At the rev-vdW-DF2 level, the reaction Ru(C2H5)Cp(CO)2* + O* → Ru(cyclo[CCHCHCHCH])(C2H5)(CO)2* + OH* on Ru(0001) precovered with 5.0 O per nm² (1.59 nm² cell) (remark: this method missed its lab check on clean surfaces' barriers) shows an activation barrier with respect to the separately adsorbed reactants of 0.87 eV.
According to rev-vdW-DF2, the reaction of Mo(OH)* with H* forming Mo* and H$_{2}$O* on Mo(111) (remark: this method missed its lab check; the saddle is only one stage's, and another may be higher; DFT didn't follow the whole path) has an activation barrier with respect to the separately adsorbed reactants of 1.84 eV.